Calculations on Ca2MgS3 [P-3m1] with SCAN yield a formation enthalpy of -2.21 eV per atom.
With vdW-DF2, we obtain for SnSiO4 [Cmmm] (remark: doubtful: it includes the strain energy of another functional's geometry) a formation enthalpy of -1.88 eV per atom.
With LDA, we obtain for Co2Al2Si [P-3m1] a formation enthalpy of -0.65 eV per atom.
Calculations on tetragonal HgMgS2 [I4_1/amd] with GGA-PBEsol yield a formation enthalpy of -0.75 eV per atom.
Calculations on rhombohedral BiCa2Cl [R-3m] with RPA@r2SCAN yield a formation enthalpy of -1.50 eV per atom.
With r²SCAN, we obtain for Zr4AuIn3 [P4/mmm] a formation enthalpy of -0.47 eV per atom.
With LDA, we obtain for BaAs3 [P21/c] (remark: doubtful: it includes the strain energy of another functional's geometry) a formation enthalpy of -0.59 eV per atom.
With GGA-PBEsol, we obtain for NbWO4 [Cmmm] a formation enthalpy of -2.26 eV per atom.